First-principles data

| compound | symmetry | functional | remark | net magnetic moment (non-collinear calculation) [μB per formula unit] |
|---|---|---|---|---|
| TiAl3-type VPt3 | - | r²SCAN, by a search for non-collinear orders | - | 0.00 |
| Bi2 Fe1 O6 | P321 | r²SCAN+U, by a search for non-collinear orders | - | 4.49 |
| Mn1 Ni1 Si2 | P21 | r²SCAN, by a search for non-collinear orders | - | 0.00 |
| spinel iron orthogermanate | - | r²SCAN+U, by a search for non-collinear orders | - | 0.00 |
| Mn3 Si1 W2 | P63/mmc | r²SCAN, by a search for non-collinear orders | - | 0.00 |
| beta-ferric oxide | - | r²SCAN+U, by a search for non-collinear orders | - | 0.00 |
| Fe7 Li4 O12 | C2/m | r²SCAN+U, by a search for non-collinear orders | - | 0.00 |
| iron metagermanate clinopyroxene | C2/c | r²SCAN+U, by a search for non-collinear orders | - | 0.00 |
| double perovskite barium manganese tungstate | - | r²SCAN+U, by a search for non-collinear orders | - | 0.00 |
| HoCrO3 | Pnma | r²SCAN, by a search for non-collinear orders | 4f moments left out | 0.00 |